Calculated properties

crystal & symmetry & system & method & remark & result \\
\hline
AlAg$_{2}$BaS$_{4}$ & I-42m, tetragonal & - & rMS-RPBEl & - & density of states within about 0.2 eV of the Fermi energy 0.381 states/eV per atom \\
Cu$_{4}$AgSc & F-43m, cubic & - & HISS & - & density of states within about 0.2 eV of the Fermi energy 0.425 states/eV per atom \\
PbAu$_{2}$Ag & Cmc2$_{1}$, orthorhombic & ε$_{biax}$ = -1.5% in the (100) plane & N12 & doubtful & density of states within about 0.2 eV of the Fermi energy 0.380 states/eV per atom \\
ZrHf$_{5}$C$_{2}$P$_{2}$ & Amm2, orthorhombic & - & HSE06 & - & density of states within about 0.2 eV of the Fermi energy 0.285 states/eV per atom \\
Sn$_{2}$GePb & P-6m2, hexagonal & - & PBEsol & - & density of states within about 0.2 eV of the Fermi energy 0.194 states/eV per atom \\
Pt$_{4}$Co$_{3}$Mo & I4/mmm, tetragonal & - & PBEsol & - & density of states within about 0.2 eV of the Fermi energy 1.221 states/eV per atom; spin polarisation near the Fermi level -28.15 %; largest atomic spin magnetic moment 1.805 μB \\
6R-tantalum disulfide & R3m, rhombohedral & under uniaxial strain of -1.6% in the [1-100] direction & r2SCAN+D3(BJ) & - & density of states within about 0.2 eV of the Fermi energy 0.548 states/eV per atom; strain energy E$_{s}$ 2.983 meV atom⁻¹; uniaxial stress σ (positive in tension) -3.072 GPa \\
Sn$_{2}$Au$_{2}$Y & P4/nmm, tetragonal & - & MS0 & - & density of states within about 0.2 eV of the Fermi energy 0.287 states/eV per atom \\